According to DFT (r2SCAN), LiPt(SO4)2 (C2/m) has an electron effective mass of 2.00 mₑ.
At the DFT (r2SCAN) level, orthorhombic GeLi2O4Zn (Pmn21) shows an electron effective mass of 0.40 mₑ.
According to r2SCAN+rVV10, Ba3EuBr4F4 (P4mm) has an electron effective mass of 0.55 mₑ.
According to r2SCAN+rVV10, orthorhombic CuGdSrTe3 (Cmcm) has an electron effective mass of 0.58 mₑ.
At the r2SCAN+rVV10 level, hexagonal BaPdTe (P-6m2) shows an electron effective mass of 0.56 mₑ.
At the DFT (r2SCAN) level, CuMgP2O7 (P-1) shows an electron effective mass of 30.00 mₑ.
According to r2SCAN+rVV10, monoclinic RbS6Tl3U2 (C2/m) has an electron effective mass of 35.00 mₑ.
According to r2SCAN+rVV10, monoclinic AsS2 (P21) has an electron effective mass of 0.66 mₑ.
At the DFT (r2SCAN) level, orthorhombic Fe2S4Tl3 (Pnma) shows an electron effective mass of 2.60 mₑ.
According to r2SCAN+rVV10, monoclinic NdRb2S4Tb (P2/m) has an electron effective mass of 0.58 mₑ.
According to r2SCAN+rVV10, triclinic C14H13BN6ORuS (P-1) has an electron effective mass of 22.00 mₑ.
At the r2SCAN+rVV10 level, TlBiTeSe (R3m) shows an electron effective mass of 0.15 mₑ.
At the DFT (r2SCAN) level, tetragonal NbO4Y (I41/a) shows an electron effective mass of 3.10 mₑ.
According to DFT (r2SCAN), hexagonal Ga2O9Se3 (P63/m) has an electron effective mass of 0.63 mₑ.
According to r2SCAN+rVV10, trigonal CsGa2HgI8 (P-3) has an electron effective mass of 0.53 mₑ.
At the r2SCAN+rVV10 level, CsLaTiS4 (P21/m) shows an electron effective mass of 2.90 mₑ.